Computed values

Formula & Symmetry & System & Functional & Result \\
\hline
TiMoCAs & P6$_{3}$mc, hexagonal & - & r²SCAN+SOC & density of states within about 0.2 eV of the Fermi level 0.464 states/eV per atom \\
CoCuAl2 & Cmme & - & MN12-SX & density of states within about 0.2 eV of the Fermi level 0.066 states/eV per atom \\
SnAu$_{2}$Sb (tin gold antimonide) & Pm, monoclinic & - & r²SCAN+D3(BJ) & density of states within about 0.2 eV of the Fermi level 0.408 states/eV per atom; mean Fermi velocity 10.79 10⁵ m/s \\
A15 W & - & -1.2% biaxial strain parallel to (110) & HSE06 & density of states within about 0.2 eV of the Fermi level 0.261 states/eV per atom; energy relative to the unstrained cell 7.861 meV/atom; mean in-plane stress, positive in tension -6.685 GPa \\